We ran HSE on the point defect Mo$_\text{Ge}$ in L12 Ni$_{3}$Ge (dopant: Mo, 25%) and found that its D(E) averaged from about 0.4 eV below to about 0.4 eV above E$_{F}$ is 0.391 states/eV per atom. When the point defect Y$_\text{V}$ in MAX-phase V$_{2}$GaC (dopant: Y, 6.25%) is calculated with r²SCAN+SOC, the D(E) averaged from about 0.4 eV below to about 0.4 eV above E$_{F}$ is 0.553 states/eV per atom. When Mn substituting for Ta (site 3 of 4) in Ta4V2C3 (P3m1) (1 in 16) is calculated with HSE, the D(E) averaged from about 0.4 eV below to about 0.4 eV above E$_{F}$ is 0.279 states/eV per atom, the spin polarization P close to the Fermi level is 12.30 % and the largest local spin magnetic moment μ$_{spin}$ is 3.543 μB. When the point defect Fe$_\text{Ru}$ in tetragonal BaNiRuGe$_{2}$ (I$\bar{4}$m2) (1 out of 5) is calculated with GGA-PBEsol, the D(E) averaged from about 0.4 eV below to about 0.4 eV above E$_{F}$ is 0.442 states/eV per atom. When V7Cr (I4/mmm) is calculated with GGA-PBEsol, the D(E) averaged from about 0.4 eV below to about 0.4 eV above E$_{F}$ is 1.494 states/eV per atom. When the neutral point defect Vac$_\text{Fe}$ in rhombohedral Mg$_{2}$FeCo$_{3}$ (R$\bar{3}$m) (24-site supercell) is calculated with r²SCAN+rVV10, the D(E) averaged from about 0.4 eV below to about 0.4 eV above E$_{F}$ is 0.658 states/eV per atom, the spin polarization P close to the Fermi level is -49.79 %, the cell spin magnetic moment is 26.6 μB and the largest local spin magnetic moment μ$_{spin}$ is 2.878 μB. We ran r²SCAN on the neutral point defect Vac$_\text{Al}$ in orthorhombic Ca$_{4}$Cu$_{3}$Al (Pmm2) (32-site supercell) and found that its D(E) averaged from about 0.4 eV below to about 0.4 eV above E$_{F}$ is 0.630 states/eV per atom. When the point defect Zr$_\text{Sc}$ (next to 9 Ag and 1 Au) in tetragonal Sc$_{2}$AuAg$_{3}$ (P4mm) (1 out of 8) is calculated with TASK, the D(E) averaged from about 0.4 eV below to about 0.4 eV above E$_{F}$ is 0.334 states/eV per atom. We ran HSE on the point defect Sb$_\text{Si}$ (next to 2 Si and 6 Zr) in monoclinic ZrSi$_{2}$ (C2/c) (1 out of 20) and found that its D(E) averaged from about 0.4 eV below to about 0.4 eV above E$_{F}$ is 0.258 states/eV per atom. When the neutral point defect Ir$_\text{Hf}$ in hexagonal HfIr$_{3}$B$_{4}$ (P6$_{3}$/m) (32-site supercell) is calculated with HSE, the D(E) averaged from about 0.4 eV below to about 0.4 eV above E$_{F}$ is 0.186 states/eV per atom. We ran GGA-PBEsol on the neutral point defect In$_\text{Y}$ in trigonal YAuIn (P31m) (27-site supercell) and found that its D(E) averaged from about 0.4 eV below to about 0.4 eV above E$_{F}$ is 0.421 states/eV per atom. We ran GGA-PBEsol on tetragonal Sr$_{2}$AgZn (P4/mmm) and found that its D(E) averaged from about 0.4 eV below to about 0.4 eV above E$_{F}$ is 0.726 states/eV per atom. When hexagonal Be$_{2}$Ru (P6$_{3}$/mmc) is calculated with DFT-LDA, the D(E) averaged from about 0.4 eV below to about 0.4 eV above E$_{F}$ is 0.633 states/eV per atom. When the neutral point defect Vac$_\text{Ir}$ in trigonal SrLaIr (P3m1) (27-site supercell) is calculated with GAM, the D(E) averaged from about 0.4 eV below to about 0.4 eV above E$_{F}$ is 0.721 states/eV per atom. When the point defect Sn$_\text{Al}$ (site 2 of 3) in orthorhombic Sr$_{2}$AuAg$_{3}$Al$_{4}$ (C222) (1 out of 12) is calculated with mBEEF, the D(E) averaged from about 0.4 eV below to about 0.4 eV above E$_{F}$ is 0.433 states/eV per atom. We ran DFT-LDA on V substituting for Mo in MoFeGa (P-62m) (1 in 9) (remark: doubtful: the average over energy may be far from the value at the Fermi level itself, and can even change the other way) and found that its D(E) averaged from about 0.4 eV below to about 0.4 eV above E$_{F}$ is 0.568 states/eV per atom.